DFT results

ordered Ga0.5Al0.5Sb0.75As0.25 [No. 156] by PET-MAD-S 1.6 (machine-learned potential) (remark: doubtful: the cell and its end members may not have kept one structure) -> energy of mixing from GaAlSb2 and GaAlAs2 in the P3m1 structure 16.14 meV/atom